DFT results

## clean, distorted cubic TaN(100) surface, intact adsorbed AlEt3, 0.65 nm⁻² coverage
r²SCAN on r²SCAN+rVV10 geometries results
remark: the thin slab distorts; the surface is metastable, as it has a lower form
WF after adsorption: 3.10 eV

## p(2×2)-O/Ir(111) (0.25 ML, fcc hollow), intact adsorbed NH, 0.98 nm⁻² coverage
r²SCAN on r²SCAN+rVV10 geometries results
WF after adsorption: 5.36 eV